crystal	symmetry	functional	remark	hole mass (harmonic mean over directions) [m_e]
tetragonal Sr₂CdSe₂F₂	No. 115	LDA	doubtful	0.643